Simulation summary

* gaseous [InF3]2, name: indium trifluoride dimer: binary-encounter-Bethe (BEB) theory on G0W0 levels//ωB97X-D3(BJ) (remark: not checked against measurements) Maxwellian EII rate coefficient at kT_e = 2 eV 4e-17 m³/s, Maxwellian EII rate coefficient at kT_e = 3 eV 6.6e-16 m³/s, Maxwellian EII rate coefficient at kT_e = 5 eV 7.4e-15 m³/s, Maxwellian EII rate coefficient at kT_e = 10 eV 5.8e-14 m³/s
* diamond-cubic Ge (Fd-3m), P on Ge's site next to a vacancy of Ge, at the measured lattice, charge 0, spin 1/2, about Cs symmetry, nucleus: Ge with 3 Ge at 2.46 to 2.48 Å, with the most spin: hybrid DFT (HSE06) (remark: probably depends on the cell's size; sensitive to the k-mesh; rough, as it's sensitive to the k-mesh; the isotropic part lacks core polarization) a<sub>iso</sub>(⁷³Ge) -176 MHz, ⁷³Ge axial hyperfine parameter b (defined by A∥ = a + 2b) -15.5 MHz
* α-GaN, Mg<sub>Ga</sub>-Mn<sub>Ga</sub>, charge 0, spin 3/2, about Cs symmetry, nucleus: Ga with 4 N at 1.93 to 2.01 Å, 3.18 Å from the atom with the most spin: hybrid DFT (HSE06) (remark: the isotropic part lacks core polarization) Fermi contact term for ⁶⁹Ga 17.8 MHz, dipolar hyperfine coupling T(⁶⁹Ga) (A∥ = A<sub>iso</sub> + 2T) 0.91 MHz
* adsorbate-free Al (111) facet, C atom (in C2H6Al; bonded to 3 H and Al; one of 2 alike) of the adsorbed product of the step AlHMe2 → AlMe2* + H*, adsorbate coverage of 0.91 per nm²: PBEsol ΔSCF on r2SCAN+rVV10 geometries (remark: not checked against measurements; the product may have lower forms) core-level C 1s binding-energy shift (relative to C bonded to 3 H and Al in gaseous AlHMe2, after adding the adsorbate-free surface's work function) -2.22 eV